DFT results

crystal; space group; functional; result
PbHgNpCl6; P-31c; r2SCAN+rVV10; "number of 6s electrons per lead atom in filled states 2.0; centroid of the occupied Pb 6s PDOS (E_VBM = 0) -7.33 eV; number of 6p electrons per lead atom in filled states 1.2; number of 5d electrons per mercury atom in filled states 10; centroid of the occupied Hg 5d PDOS (E_VBM = 0) -4.10 eV; number of 6d electrons per neptunium atom in filled states 2.1"
Bi2Ga2Cs; I4/mmm; r2SCAN+rVV10; "number of 5p electrons per cesium atom in filled states 6.0; centre of gravity of the occupied Cs 5p states with respect to the Fermi energy -10.05 eV; number of 4s electrons per gallium atom in filled states 1.3; centre of gravity of the occupied Ga 4s states with respect to the Fermi energy -5.76 eV; number of 4p electrons per gallium atom in filled states 1.8; number of 6s electrons per bismuth atom in filled states 1.7"
IrCo5; P-62m; r²SCAN; "number of 3d electrons per cobalt atom in filled states 7.7; centre of gravity of the occupied Co 3d states with respect to the Fermi energy -2.65 eV; number of 5d electrons per iridium atom in filled states 8.1; centre of gravity of the occupied Ir 5d states with respect to the Fermi energy -3.59 eV"
MoBiAgO5; C2/c; r²SCAN; "number of 4d electrons per silver atom in filled states 9.9; centroid of the occupied Ag 4d PDOS (E_VBM = 0) -3.04 eV; number of 6s electrons per bismuth atom in filled states 1.8; centroid of the occupied Bi 6s PDOS (E_VBM = 0) -9.32 eV; number of 6p electrons per bismuth atom in filled states 1.2; centroid of the occupied Bi 6p PDOS (E_VBM = 0) -5.37 eV"
Ga5Dy3; Pnma; r²SCAN; "number of 5d electrons per dysprosium atom in filled states 2.2; centre of gravity of the occupied Dy 5d states with respect to the Fermi energy -2.00 eV; number of 4s electrons per gallium atom in filled states 1.1; centre of gravity of the occupied Ga 4s states with respect to the Fermi energy -6.18 eV; number of 4p electrons per gallium atom in filled states 2.1; centre of gravity of the occupied Ga 4p states with respect to the Fermi energy -2.63 eV"
VNb3O8; Cm; r2SCAN+U; "number of 4d electrons per niobium atom in filled states 2.7; centre of gravity of the occupied Nb 4d states with respect to the Fermi energy -6.35 eV; number of 3d electrons per vanadium atom in filled states 3.3; centre of gravity of the occupied V 3d states with respect to the Fermi energy -1.95 eV; number of 2p electrons per oxygen atom in filled states 4.9; centre of gravity of the occupied O 2p states with respect to the Fermi energy -5.83 eV"
Al2Ir2NiCoTi2; P-4m2; r²SCAN; "number of 5d electrons per iridium atom in filled states 8.1; centre of gravity of the occupied Ir 5d states with respect to the Fermi energy -3.78 eV; number of 3p electrons per aluminum atom in filled states 2.5; centre of gravity of the occupied Al 3p states with respect to the Fermi energy -4.09 eV"
Mg4Y3; I4/mmm; r²SCAN; "number of 4d electrons per yttrium atom in filled states 2.4; centre of gravity of the occupied Y 4d states with respect to the Fermi energy -0.94 eV"
InMnYTe3; Cmcm; r2SCAN+rVV10; "number of 4d electrons per yttrium atom in filled states 1.9; number of 3d electrons per manganese atom in filled states 5.4; centroid of the occupied Mn 3d PDOS (E_VBM = 0) -3.36 eV; number of 5s electrons per indium atom in filled states 1.9; centroid of the occupied In 5s PDOS (E_VBM = 0) -3.43 eV; number of 5p electrons per indium atom in filled states 1.1"
BiTlNa2Se4; P2/m; r2SCAN+rVV10; "number of 4p electrons per selenium atom in filled states 4.7; centroid of the occupied Se 4p PDOS (E_VBM = 0) -1.81 eV"
MnAl2WO8; Cmmm; r2SCAN+U; "number of 2p electrons per oxygen atom in filled states 5.0; centroid of the occupied O 2p PDOS (E_VBM = 0) -3.34 eV"
Ir5Hf4Mg; P4/mmm; r²SCAN; "number of 5d electrons per hafnium atom in filled states 3.0; centre of gravity of the occupied Hf 5d states with respect to the Fermi energy -3.81 eV; number of 5d electrons per iridium atom in filled states 8.1; centre of gravity of the occupied Ir 5d states with respect to the Fermi energy -3.49 eV"
SnGa5Sr3Ba2; P-6m2; r²SCAN; "number of 5s electrons per tin atom in filled states 1.7; centre of gravity of the occupied Sn 5s states with respect to the Fermi energy -6.56 eV; number of 5p electrons per tin atom in filled states 4.3; centre of gravity of the occupied Sn 5p states with respect to the Fermi energy -1.13 eV"
PtSrTe; P6_3/mmc; r2SCAN+rVV10; "number of 5d electrons per platinum atom in filled states 9.3; centre of gravity of the occupied Pt 5d states with respect to the Fermi energy -3.55 eV; number of 5s electrons per tellurium atom in filled states 1.8; centre of gravity of the occupied Te 5s states with respect to the Fermi energy -13.10 eV; number of 5p electrons per tellurium atom in filled states 4.7; centre of gravity of the occupied Te 5p states with respect to the Fermi energy -4.70 eV"
FeNbB2; Pnma; r²SCAN; "number of 4d electrons per niobium atom in filled states 4.1; centre of gravity of the occupied Nb 4d states with respect to the Fermi energy -3.56 eV; number of 3d electrons per iron atom in filled states 6.7; centre of gravity of the occupied Fe 3d states with respect to the Fermi energy -2.91 eV; number of 2p electrons per boron atom in filled states 2.6; centre of gravity of the occupied B 2p states with respect to the Fermi energy -4.83 eV"
AuLa4O7; C2/m; r²SCAN; "number of 5d electrons per lanthanum atom in filled states 1.2; centre of gravity of the occupied La 5d states with respect to the Fermi energy -4.35 eV; number of 4f electrons per lanthanum atom in filled states 0.2; centre of gravity of the occupied La 4f states with respect to the Fermi energy -3.49 eV; number of 5d electrons per gold atom in filled states 9.1; centre of gravity of the occupied Au 5d states with respect to the Fermi energy -5.31 eV"
AuAg5Mg4; C2/m; r²SCAN; "number of 4d electrons per silver atom in filled states 9.9; centre of gravity of the occupied Ag 4d states with respect to the Fermi energy -5.21 eV; number of 5d electrons per gold atom in filled states 9.8; centre of gravity of the occupied Au 5d states with respect to the Fermi energy -4.94 eV"
Cu6PdSr2Si; R-3m; r²SCAN; "number of 4d electrons per palladium atom in filled states 9.6; centre of gravity of the occupied Pd 4d states with respect to the Fermi energy -2.98 eV; number of 3d electrons per copper atom in filled states 9.8; centre of gravity of the occupied Cu 3d states with respect to the Fermi energy -3.24 eV; number of 3p electrons per silicon atom in filled states 3.8; centre of gravity of the occupied Si 3p states with respect to the Fermi energy -3.63 eV"
Ga2Cu2ScLa; P-3m1; r²SCAN; "number of 3d electrons per copper atom in filled states 9.6; centre of gravity of the occupied Cu 3d states with respect to the Fermi energy -3.22 eV; number of 4s electrons per gallium atom in filled states 1.3; centre of gravity of the occupied Ga 4s states with respect to the Fermi energy -6.36 eV; number of 4p electrons per gallium atom in filled states 2.7; centre of gravity of the occupied Ga 4p states with respect to the Fermi energy -1.99 eV"
AlCo5Sc6; Immm; r²SCAN; "number of 3d electrons per scandium atom in filled states 2.0; centre of gravity of the occupied Sc 3d states with respect to the Fermi energy -1.71 eV; number of 3d electrons per cobalt atom in filled states 7.8; centre of gravity of the occupied Co 3d states with respect to the Fermi energy -1.85 eV; number of 3p electrons per aluminum atom in filled states 2.8; centre of gravity of the occupied Al 3p states with respect to the Fermi energy -2.13 eV"
Tl2RbCsCl4; P2/m; r2SCAN+rVV10; "number of 5p electrons per cesium atom in filled states 6.0; centroid of the occupied Cs 5p PDOS (E_VBM = 0) -6.81 eV; number of 4p electrons per rubidium atom in filled states 6.0; centroid of the occupied Rb 4p PDOS (E_VBM = 0) -9.45 eV; number of 6s electrons per thallium atom in filled states 1.9; centroid of the occupied Tl 6s PDOS (E_VBM = 0) -3.13 eV"
dialuminum triselenide; P3m1; r2SCAN+rVV10; "number of 3p electrons per aluminum atom in filled states 1.7; number of 4p electrons per selenium atom in filled states 4.6; centroid of the occupied Se 4p PDOS (E_VBM = 0) -2.59 eV"
V2FeO6; C2/c; r2SCAN+U; "number of 3d electrons per iron atom in filled states 6.1; centroid of the occupied Fe 3d PDOS (E_VBM = 0) -3.59 eV; number of 3d electrons per vanadium atom in filled states 2.9; centroid of the occupied V 3d PDOS (E_VBM = 0) -5.07 eV; number of 2p electrons per oxygen atom in filled states 4.8; centroid of the occupied O 2p PDOS (E_VBM = 0) -4.17 eV"
InZn2Pd5Ca2; P4/mbm; r²SCAN; "number of 4d electrons per palladium atom in filled states 9.5; centre of gravity of the occupied Pd 4d states with respect to the Fermi energy -2.96 eV; number of 3d electrons per zinc atom in filled states 10; centre of gravity of the occupied Zn 3d states with respect to the Fermi energy -7.45 eV; number of 5s electrons per indium atom in filled states 1.3; centre of gravity of the occupied In 5s states with respect to the Fermi energy -5.78 eV"
Rb3InI6O18; P-1; r²SCAN; "number of 4p electrons per rubidium atom in filled states 6.0; centroid of the occupied Rb 4p PDOS (E_VBM = 0) -8.57 eV; number of 5s electrons per indium atom in filled states 0.5; centroid of the occupied In 5s PDOS (E_VBM = 0) -5.75 eV; number of 5p electrons per indium atom in filled states 0.8; centroid of the occupied In 5p PDOS (E_VBM = 0) -4.22 eV"
TiCuTe2; P2_1/m; r²SCAN; "number of 3d electrons per copper atom in filled states 9.8; centre of gravity of the occupied Cu 3d states with respect to the Fermi energy -3.00 eV; number of 3d electrons per titanium atom in filled states 2.8; centre of gravity of the occupied Ti 3d states with respect to the Fermi energy -1.93 eV; number of 5s electrons per tellurium atom in filled states 1.8; centre of gravity of the occupied Te 5s states with respect to the Fermi energy -11.76 eV"
PbAuLa; P6_3/mmc; r²SCAN; "number of 6s electrons per lead atom in filled states 1.5; centre of gravity of the occupied Pb 6s states with respect to the Fermi energy -9.08 eV; number of 6p electrons per lead atom in filled states 3.1; centre of gravity of the occupied Pb 6p states with respect to the Fermi energy -2.31 eV"
InPt3Ca3; Cmcm; r²SCAN; "number of 5d electrons per platinum atom in filled states 9.3; centre of gravity of the occupied Pt 5d states with respect to the Fermi energy -3.21 eV; number of 5s electrons per indium atom in filled states 1.5; centre of gravity of the occupied In 5s states with respect to the Fermi energy -5.97 eV; number of 5p electrons per indium atom in filled states 2.5; centre of gravity of the occupied In 5p states with respect to the Fermi energy -3.05 eV"
C7H16NPSi; P2_1/m; r2SCAN+rVV10; "number of 2p electrons per nitrogen atom in filled states 3.6; centroid of the occupied N 2p PDOS (E_VBM = 0) -5.65 eV; number of 1s electrons per hydrogen atom in filled states 0.6; centroid of the occupied H 1s PDOS (E_VBM = 0) -5.09 eV; number of 3p electrons per silicon atom in filled states 1.4; centroid of the occupied Si 3p PDOS (E_VBM = 0) -4.01 eV"
Ir5WTa4; P4/mmm; r²SCAN; "number of 5d electrons per tantalum atom in filled states 4.0; centre of gravity of the occupied Ta 5d states with respect to the Fermi energy -2.90 eV; number of 5d electrons per tungsten atom in filled states 4.9; centre of gravity of the occupied W 5d states with respect to the Fermi energy -3.23 eV; number of 5d electrons per iridium atom in filled states 7.9; centre of gravity of the occupied Ir 5d states with respect to the Fermi energy -3.44 eV"
Rh2IrZn; Cm; r²SCAN; "number of 4d electrons per rhodium atom in filled states 8.3; centre of gravity of the occupied Rh 4d states with respect to the Fermi energy -2.86 eV; number of 5d electrons per iridium atom in filled states 7.9; centre of gravity of the occupied Ir 5d states with respect to the Fermi energy -3.39 eV; number of 3d electrons per zinc atom in filled states 10; centre of gravity of the occupied Zn 3d states with respect to the Fermi energy -7.25 eV"
TlCeS2; R-3m; r2SCAN+rVV10; "number of 6s electrons per thallium atom in filled states 1.9; centroid of the occupied Tl 6s PDOS (E_VBM = 0) -5.29 eV; number of 6p electrons per thallium atom in filled states 0.9; number of 5d electrons per cerium atom in filled states 1.7; number of 4f electrons per cerium atom in filled states 1.2; centroid of the occupied Ce 4f PDOS (E_VBM = 0) -0.32 eV"